| Crystal | System | Method | Elastic strain energy [meV/atom] | avg. in-plane stress (+ = tension) [GPa] |
|---|---|---|---|---|
| delafossite PdCoO2 | +1.2% equibiaxial strain in (0001) | PET-MAD-S 1.6 (machine-learned potential) | 4.000 | 5.147 |